1. Ti7B3 (C2/m): r2SCAN meta-GGA magnetic moment 0.0 μB per atom
2. Fe2Bi4O9 (P1): r2SCAN+rVV10 magnetic moment 0.0 μB per atom
3. NbLi5O4 (P1): r2SCAN meta-GGA magnetic moment 0.0 μB per atom
4. Si3PCl (Pmn21): r2SCAN+rVV10 magnetic moment 0.0 μB per atom
5. FeMoF6 (P4122): r2SCAN+U magnetic moment 0.2 μB per atom
6. Mg3ZnO4 (I4/mmm): r2SCAN meta-GGA magnetic moment 0.0 μB per atom
7. ZnFe (P4/mmm): r2SCAN meta-GGA magnetic moment 1.3 μB per atom
8. OsTh2Te (P63/mmc): r2SCAN+rVV10 magnetic moment 0.0 μB per atom
9. MoGaYO6 (P21/c): r2SCAN+rVV10 magnetic moment 0.0 μB per atom
10. MoMn2O6 (Pbcn): r2SCAN+U magnetic moment 0.9 μB per atom
11. Ru3Ge2 (P4132): r2SCAN meta-GGA magnetic moment 0.0 μB per atom
12. SrRbSi2NH6F22 (P1): r2SCAN meta-GGA magnetic moment 0.0 μB per atom
13. AlMnB4 (P6/mmm): r2SCAN meta-GGA magnetic moment 0.0 μB per atom
14. Fe3BO6 (Pnma): r2SCAN+U magnetic moment 0.0 μB per atom
15. SnGe2 (P-1): r2SCAN meta-GGA magnetic moment 0.0 μB per atom
16. Be2NiSc (R-3m): r2SCAN meta-GGA magnetic moment 0.0 μB per atom